DFT results

| Compound | Space group | Functional | Remark | Density of states N(E) averaged over approximately EF ± 0.4 eV [states/eV per atom] |
|---|---|---|---|---|
| monoclinic Ti2ZrHfGe2Si6 | C2 | LDA | - | 0.365 |
| NbMo3S8 | Imm2 | r²SCAN+rVV10 | doubtful | 0.228 |